Simulation summary

Compound; Symmetry; Functional; Remark; Mixing energy relative to PdSe₂ and PdS₂ in the Pa3̄ structure [meV/atom]
ordered PdSe₀.₇₅S₁.₂₅; R3; PET-OMat-S (machine-learned potential); doubtful: the cell and its end members may not have kept one structure; 15.59